Calculated properties

| crystal | symmetry | functional | result |
|---|---|---|---|
| CdMoTeO$_{6}$(001) surface | P$\bar{4}$2$_{1}$m, no. 113 | r2SCAN+rVV10 | ionization energy 8.29 eV |
| BaYb$_{2}$O$_{4}$ | Pnma, no. 62 | HSE06 hybrid DFT | calculated band gap 4.54 eV |
| K$_{4}$Nb$_{2}$O$_{7}$ | C2/m, no. 12 | HSE06 hybrid DFT | calculated least direct gap 5.53 eV; calculated band gap with spin-orbit coupling 5.52 eV |
| Ni$_{15}$Zn$_{4}$Ge | P4/mmm, no. 123 | r2SCAN meta-GGA | formation energy -0.13 eV per atom |
| LaCu | Pnma, no. 62 | r2SCAN+rVV10 | volume 24.1 Å³ per atom |
| La$_{5}$Ru$_{3}$Ga$_{2}$(312) surface | I2$_{1}$3, no. 199 | r2SCAN meta-GGA | surface energy 1.01 J/m² |
| CrFe$_{4}$(110) surface | Fmmm, no. 69 | r2SCAN meta-GGA | surface energy 2.71 J/m² |
| SrCoAl$_{4}$ | Pmma, no. 51 | r2SCAN meta-GGA | shear modulus 50 GPa; Young's modulus 118 GPa |